Computed values

## O-site H (H_O) in a low-density amorphous InGaZnO4 model (4.75 g/cm³)
HSE results
remark: a learned potential made the glass; not checked against measurements; leaves out levels buried in the valence band; some of its traps are shallow in r2SCAN, and may ionise in a larger cell
σ of the occupied KS defect level over sites, charge -1: 0.42 eV